Calculated properties

α-cristobalite SiO2(101) with 4.9 Si-H per nm², Al atom (bonded to 3 Cl, and to O of the surface) of intact adsorbed AlCl3, coverage 0.61 per nm² by r2SCAN ΔSCF on r2SCAN+rVV10 geometries (remark: not checked against measurements) => Al 2p3/2 binding energy shift relative to Al bonded to 3 Cl in gas-phase AlCl3 -1.96 eV, ΔBE_initial(Al 2p3/2) vs. Al bonded to 3 Cl in AlCl3(g) -1.16 eV, screening contribution to the Al 2p3/2 binding energy shift with respect to Al bound to 3 Cl atoms in gaseous AlCl3 -0.80 eV
first intermediate in the aqueous cleavage of the Si-N bond of Si(OH)3-NHSi(OH)3 (a cluster model of silicon nitride) by OH⁻ with N(CH3)4⁺, 3 further explicit waters, etchant at 1 mol/L, its parts already together, associative path; at this point: adduct by B3LYP-D4/C-PCM => interatomic distance r(Si-N) for the bond to the departing group 1.754 Å
a shorted capacitor of polar (Pca21) ZrO2 (001) between Au(111) electrodes, 8 cation planes thick, fcc Au strained to fit the film, abrupt single-domain model, polarization counted from cubic fluorite by r2SCAN+rVV10 (remark: not checked against measurements; an electrode reconstructed) => electric field in the film perpendicular to the interfaces (positive in the polarisation direction) 1.1 MV/cm
bare Mo(110), band of the antisymmetric C-H stretch of CH3 bonded to Ga (2 modes per cell) at the reacting site after the step GaMe3 → GaMe2* + Me*, 1.1 nm² cell by rev-vdW-DF2 (remark: the product may have lower forms) => avg. bond length (stretching bonds) 1.100 Å
alpha-Al2O3 in R-3c, interstitial Ta, charge 0, spin 1/2, about C1 symmetry, nucleus: Ta with 6 O at 2.16 to 2.22 Å and 2 Al at 2.31 Å, part of the defect and with the most spin by PBEsol on HSE06 geometries (remark: transition-metal guests' couplings missed their lab check; the orbital term is left out, and may be large; the isotropic part lacks core polarization) => tantalum-181 axial hyperfine constant (A∥ − a)/2 45.8 MHz
a-GaZnO (Ga:Zn = 1:1), Zn atom (bonded to 5 O at 1.91 to 2.28 Å), undefected host, quenched structure no. 6 by HSE06 on r2SCAN geometries (remark: such values missed their lab check; a learned potential made the glass; the sign means little, as η is near 1) => ⁶⁷Zn quadrupolar coupling constant C_Q 13.5 MHz
bare, unpassivated (101) surface of the anatase polymorph of TiO2, Cl atom (bonded to Si, and to Ti of the surface; one of 2 alike) of intact adsorbed SiHCl3, θ = 0.86 nm⁻² by HSE06 ΔSCF on r2SCAN+rVV10 geometries (remark: not checked against measurements; at best metastable, as a reacted form is lower) => Cl 2p3/2 core-level shift (CLS) from the line of Cl bound to Si in gas-phase SiHCl3 -0.55 eV
C in Fd-3m, Hf on C's site, charge +1, spin 1/2, about Cs symmetry, nucleus: C with 4 C at 1.51 to 1.55 Å, 2.26 Å from the atom with the most spin, mean of 2 alike by r2SCAN on HSE06 geometries (remark: in a test radical the isotropic part was over 25% off the all-electron value) => isotropic ¹³C hyperfine coupling constant 10.4 MHz, b(¹³C) (where A∥ = a + 2b) 2.26 MHz
clean W(110), C atom (bonded to 3 H and C; C-C 1.53 Å; one of 2 alike) of intact adsorbed AlEt3, θ = 0.88 nm⁻² by r2SCAN on r2SCAN+rVV10 geometries (remark: at best metastable, as a reacted form is lower) => C Bader charge (ground state) 0.03 e, Bader charge on C in the core-hole state, including the charge of the hole -1.09 e, core-hole-induced increase in the adsorbate's Bader electron count (overestimates CT) 0.49, range of initial-state C 1s core-level shifts among like atoms (max − min) 0.12 eV
the reaction Co(CO)4* → Co(CO)3* + CO* on Si-terminated CoSi2(111) precovered with 5.4 Co per nm², 1.12 nm² cell by r2SCAN+rVV10//rev-vdW-DF2 (remark: the same calculation in rev-vdW-DF2 missed its lab check on clean surfaces' barriers; may include the slab's own magnetism; the program warned about an electronic state; no saddle, as the path falls straight to the products; the top lies below the separated reactants or products) => maximum energy along the proposed reaction path, relative to the gas-phase reactant -3.36 eV
single Y atom on freestanding h-BN monolayer with a 21.8° tilt grain boundary of pentagon-heptagon (5-7) pairs containing N-N bonds, relaxed adsorption geometry, approach from above, periodic sheet of 96 atoms by HSE06+rVV10 on r2SCAN+rVV10 geometries (remark: the cell has a second, opposite boundary) => E_HOMO vs. vacuum level on the side with the atom -3.34 eV, lowest unoccupied level relative to vacuum on the atom side -2.20 eV
gas-phase dissociative ionization e⁻ + Sc(NH2)(NEtMe)2 → Sc(NEtMe)2⁺ (rearranged) + NH2 + 2 e⁻ by ωB97M-V//ωB97X-D3(BJ) (remark: not checked against measurements) => E_th (thermochemical, 0 K) 9.18 eV
the reaction Ru(Me-amd)2(CO)2* → Ru(CH3NC(CH3)NCH2)(Me-amd)(CO)2* + H* on Ru(0001) precovered with 15.7 Zn per nm², 1.59 nm² cell, Me-amd: N,N'-dimethylacetamidinate by rev-vdW-DF2 => transition-state C–H bond length for the bond being broken 2.23 Å, rigid-slab imaginary frequency at the first-order saddle point, given as a positive number 298 1/cm, net Bader charge of the adsorbate at the transition state 0.00 e, change in forward activation energy on including zero-point energy -0.19 eV
orthorhombic antimony trisulfide, Bi dopant on a Sb site (Bi_{Sb}), at the 4c position, 6 × S at ⟨d⟩ = 2.84 Å, Δμ = 0 for every species exchanged, relative to its elemental phase by rev-vdW-DF2 with HSE06 band edges (remark: a lower state may be missing; not checked against measurements) => formation energy ΔE_f with the Fermi level at the center of the bandgap -0.27 eV, thermodynamically stable charge state at E_F = E_VBM + E_g/2 0.00 e
polar orthorhombic (Pca21) Hf0.5Zr0.5O2 with Zn on 3.12% of the cation sites and compensating vacancies on 1.56% of the O sites, clamped to the polar phase's (111) plane at -2% biaxial strain, in its own lowest orientation, one quasi-random Zr16Hf15ZnO63 cell by r2SCAN+rVV10 => mean net Bader charge of Zn 1.38 e, mean net Bader charge of Hf 2.72 e, mean net Bader charge of Zr 2.69 e, mean net Bader charge of O -1.35 e
the reaction CH2NH* → CHNH* + H* on Al/Cu-terminated η2-CuAl(001) (axes b < c < a) by optB88-vdW//rev-vdW-DF2 (remark: not checked against measurements) => reaction energy E_rxn, non-interacting separate adsorbates 0.43 eV